First-principles data

the reaction CH2CHCHC* → CHCHCHC* + H* on Al-terminated Ni2Al3(10-11) by r2SCAN+rVV10//rev-vdW-DF2 (remark: the same calculation in rev-vdW-DF2 missed its lab check) -> activation barrier from the adsorbed reactant 0.95 eV
the reaction Ir(MeCp)(chd)* → Ir(chd)* + (MeCp)* on Ir(211), chd: 1,3-cyclohexadiene by r2SCAN+rVV10//rev-vdW-DF2 (remark: the same calculation in rev-vdW-DF2 missed its lab check; an adsorbate's ring lies on the surface, and has nearly left its metal) -> activation barrier from the adsorbed reactant 0.87 eV